Computed values

r2SCAN+rVV10 run on SiMe2(NMe2)2 adsorbed on AlN(0001), with NH2 on three in four of the top Al atoms and NH3 on the rest, molecular adsorption, coverage 1.00 nm⁻² (remark: the slab has an unscreened polarization field) finished: min. nonbonded d(H···N), H in adsorbate, N in surface = 2.61 angstrom, largest Δd(Si-N) on adsorption = 0.034 angstrom, largest Δd(C-N) on adsorption = 0.015 angstrom, largest Δd(C-H) on adsorption = 0.013 angstrom